Q: What does HSE06+SOC give for the InGaP (18.75% In)/InAlP (25% In) interface, (001) orientation, at the in-plane lattice constant of Al0.6875Ga0.3125P?
A: The electron barrier from the first layer into the second is -0.439 eV, the hole barrier from the first layer into the second is 0.379 eV, the calculated first layer's gap is 2.112 eV and the calculated second layer's gap is 2.051 eV.

Task: estimate the r²SCAN+rVV10 result for ZrH2(112) (I4/mmm)/Zr3GeO8(001) (I-42m).
Answer: shortest distance across 1.94 Å and interface dipole -1.33 eV

Q: What does r²SCAN+rVV10 give for I-42d MgGeP2(110) on P-6m2 GaSe(0001)?
A: The work of separation is 0.21 J/m², the shortest distance across is 3.41 Å and the interface dipole is 0.16 eV.

Q: What does r²SCAN+rVV10 give for Mn2Au(001) (I4/mmm)/Co2MnSi(110) (Fm-3m)?
A: The work of separation is 3.00 J/m², the shortest distance across is 2.31 Å and the contact potential is -0.85 eV.

Task: estimate the DFT (r2SCAN) result for crystalline Nb3MoC4 on top of a-ZrO2, with 7 O/nm² at the interface (remark: a learned potential made the glass; this method failed its lab check).
Answer: effective work function 4.312 eV

Task: estimate the DFT (r2SCAN) result for Pb3Ti on top of a-ZrO2 (remark: a learned potential made the glass; this method failed a lab check: effective work function on HfO₂).
Answer: effective work function 3.842 eV

Task: estimate the r²SCAN with HSE06's opening result for amorphous SiO2/largely crystalline HfO2 with an oxide layer of 50% Gd and 50% Ho (remark: a learned potential made the glass; 4f levels left out).
Answer: calculated slab gap 5.050 eV

Task: estimate the r²SCAN+rVV10 result for NbGe2(0001) (P6222)/Cr3Si(110) (Pm-3n).
Answer: work of separation 4.40 J/m², shortest distance across 2.30 Å and contact potential 0.23 eV

Task: estimate the HSE06+SOC result for the In0.125Al0.875As0.5625P0.4375/InAlP (62.5% In) interface, (001) orientation, at the in-plane lattice constant of GaAs.
Answer: electron barrier from the first layer into the second 0.218 eV, hole barrier from the first layer into the second 0.001 eV, calculated first layer's gap 1.967 eV and calculated second layer's gap 2.185 eV

Q: What does r²SCAN+rVV10 give for Na(110) on Na2O(111) (antifluorite structure)?
A: The spacing is 2.57 Å.

Q: What does r²SCAN with hybrid band edges give for the a-Ca0.6La0.4O1.2/4H-SiC interface (remark: a learned potential made the glass)?
A: The hole barrier is 2.083 eV.

Q: What does r²SCAN+rVV10 give for SrZn2As2(0001) (P-3m1)/ScTaO4(010) (P2/c)?
A: The work of separation is 0.66 J/m², the shortest distance across is 2.13 Å and the interface dipole is 0.76 eV.

Task: estimate the r²SCAN+rVV10 with dielectric-dependent hybrid r²SCAN band edges result for the CuAlSe2(110) (I-42d)/ZnS(110) (F-43m) heterojunction.
Answer: valence offset (film less substrate) 1.35 eV

Task: estimate the r²SCAN+rVV10 result for Ga2AsP(112) (P-4m2) [zincblende (110)]/InGaSb2(100) (P-4m2) [zincblende (110)].
Answer: work of separation 0.69 J/m², shortest distance across 2.56 Å and interface dipole 0.33 eV

Q: What does r²SCAN+rVV10 give for Cr(110) in contact with N-ended antiperovskite-structured Ti3AlN(001)?
A: The work of separation is 3.10 J/m², the work of adhesion (at most twice the metal's surface energy) is 3.10 J/m², the contact angle is 91 degrees and the spacing is 2.02 Å.

Q: What does r²SCAN with HSE06 band edges give for crystalline NbN on top of a-Al2O3, with 7 O/nm² at the interface (remark: a learned potential made the glass; doubtful)?
A: The hole barrier is 2.548 eV.